DFT results

compound  space group  case  functional  result
(110)-oriented FeW3 surface  Fm-3m, #225  8.7 Å film  r2SCAN+rVV10  density of states within about 0.2 eV of the Fermi level 0.850 states/eV per atom; spin polarisation near the Fermi level 4.60 %; largest spin moment on one atom 2.611 μB
(11-20)-oriented La5As4Bi surface  R-3m, #166  6.5 Å film  HSE06  density of states within about 0.2 eV of the Fermi level 0.396 states/eV per atom
Sc4ZrRu5  P4/mmm  (110) surface, 6.8 Å film  LDA  density of states within about 0.2 eV of the Fermi level 1.208 states/eV per atom
CoTeI  Pmmn, #59  ultrathin sheet, 1 layer  r²SCAN  density of states within about 0.2 eV of the Fermi level 0.307 states/eV per atom